First-principles data

compound & symmetry & functional & cell volume per atom [Å³/atom] \\
\hline
Mg2NiAg & Fm-3m & EAM (force field) & 18.3 \\